RuO2(110)-supported Zn_4 cluster (bare support), unreacted adsorbed state; RPBE (remark: the same calculation in r2SCAN+rVV10 missed its lab check; the slab's magnetism may be an artefact); E_upright/heaped − E_flat: 0.61 eV
Cu_2 on Cl-terminated Si(100)-(2×1), one Cl per dimer atom, unreacted adsorbed state; HSE06+D3(BJ)//r²SCAN+rVV10 (remark: the same calculation in r2SCAN+rVV10 missed its lab check; an atom lies within the surface; rests on an intact structure that is metastable against reacting with the surface); E_upright/heaped − E_flat: -0.14 eV
Pd_4 cluster on a 1T-HfS2 monolayer, unreacted adsorbed state; rev-vdW-DF2 (remark: the same calculation in r2SCAN+rVV10 missed its lab check); E_upright/heaped − E_flat: 1.23 eV
a 5-atom Mg cluster on bare TiC(100), unreacted with the surface; r²SCAN+rVV10 (remark: this method missed its lab check; a larger cell may hold a lower, longer shape); E_upright/heaped − E_flat: 0.29 eV
a 4-atom Mg cluster on Ag(111), unreacted with the surface; RPBE (remark: the same calculation in r2SCAN+rVV10 missed its lab check); E_upright/heaped − E_flat: 0.50 eV
cluster of 3 aluminum atoms on hydroxylated monoclinic HfO2(-111) with 2.3 terminal OH per nm² and 2.3 bridging OH per nm², unreacted adsorbed state; GGA-PBEsol (remark: the same calculation in r2SCAN+rVV10 missed its lab check; rests on an intact structure that is metastable against reacting with the surface); E_upright/heaped − E_flat: 0.08 eV
a 6-atom Nb cluster on a free monolayer of MoS2, with one top S in 16 missing, unreacted with the surface; HSE06+D3(BJ)//r²SCAN+rVV10 (remark: the same calculation in r2SCAN+rVV10 missed its lab check; rests on an intact structure that is metastable against reacting with the surface; the program warned about an electronic state; the flat form isn't level); E_upright/heaped − E_flat: -1.09 eV
a 3-atom Mn cluster on bare ZrN(100), unreacted with the surface; RPBE (remark: the same calculation in r2SCAN+rVV10 missed its lab check; the program warned about an electronic state; its magnetic state differs between methods); E_upright/heaped − E_flat: -0.13 eV
a 4-atom Mg cluster on bare WC(0001), ending in W, unreacted with the surface; r²SCAN+rVV10 (remark: this method missed its lab check); E_upright/heaped − E_flat: 1.15 eV
a 4-atom Zn cluster on bare InP(110), unreacted with the surface; rev-vdW-DF2 (remark: the same calculation in r2SCAN+rVV10 missed its lab check; the heaped form may be barely stable, or a saddle; the flat form isn't level); E_upright/heaped − E_flat: 0.53 eV
Sn_3 cluster on a 1T-SnS2 monolayer, unreacted adsorbed state; r²SCAN+rVV10 (remark: this method missed its lab check); E_upright/heaped − E_flat: 0.78 eV
Nb_4/β-Si3N4(10-10), NH2 density 4.5 nm⁻², NH density 4.5 nm⁻², unreacted adsorbed state; r²SCAN+rVV10 (remark: this method missed its lab check; may include a change of the surface itself; rests on an intact structure that is metastable against reacting with the surface; the flat form isn't level); E_upright/heaped − E_flat: -0.40 eV
Mg5/Rh(111), unreacted adsorbed state; RPBE (remark: the same calculation in r2SCAN+rVV10 missed its lab check; the program warned about an electronic state); E_upright/heaped − E_flat: 1.04 eV
RuAl(110)-supported Al_3 cluster (bare support), unreacted adsorbed state; GGA-PBEsol (remark: the same calculation in r2SCAN+rVV10 missed its lab check); E_upright/heaped − E_flat: 1.86 eV
NiAl(110)-supported Sn_4 cluster (bare support), unreacted adsorbed state; r²SCAN+rVV10 (remark: this method missed its lab check); E_upright/heaped − E_flat: 1.18 eV
TaC(100)-supported Nb_6 cluster (bare support), unreacted adsorbed state; RPBE (remark: the same calculation in r2SCAN+rVV10 missed its lab check; the program warned about an electronic state); E_upright/heaped − E_flat: 0.97 eV
Re6/Co(0001), unreacted adsorbed state; r²SCAN+rVV10 (remark: this method missed its lab check; a larger cell may hold a lower, longer shape); E_upright/heaped − E_flat: 0.23 eV
4-atom iron nucleus on α-cristobalite SiO2(101) bearing 4.9 single (non-geminal) silanols per nm², unreacted adsorbed state; HSE06+D3(BJ)//r²SCAN+rVV10 (remark: the same calculation in r2SCAN+rVV10 missed its lab check; may include a change of the surface itself; rests on an intact structure that is metastable against reacting with the surface); E_upright/heaped − E_flat: -0.25 eV
a 6-atom Bi cluster on bare Ge(100), with buckled dimers (p(2×2)), unreacted with the surface; HSE06+D3(BJ)//r²SCAN+rVV10 (remark: the same calculation in r2SCAN+rVV10 missed its lab check; may include a change of the surface itself); E_upright/heaped − E_flat: 0.38 eV
Mg4/Al(111), unreacted adsorbed state; RPBE (remark: the same calculation in r2SCAN+rVV10 missed its lab check); E_upright/heaped − E_flat: 0.63 eV
Mn_3 cluster on monolayer MoSe2, unreacted adsorbed state; GGA-PBEsol (remark: the same calculation in r2SCAN+rVV10 missed its lab check; rests on an intact structure that is metastable against reacting with the surface); E_upright/heaped − E_flat: -0.30 eV
5-atom Mg cluster on the clean TiSi2 (C54) (001) surface, unreacted adsorbed state; RPBE (remark: the same calculation in r2SCAN+rVV10 missed its lab check; rests on an intact structure that is metastable against reacting with the surface; the thin slab distorts; the surface is metastable, as it has a lower form); E_upright/heaped − E_flat: 0.24 eV
Nb4/Pt(111), unreacted adsorbed state; r²SCAN+rVV10 (remark: this method missed its lab check; the program warned about an electronic state); E_upright/heaped − E_flat: 1.29 eV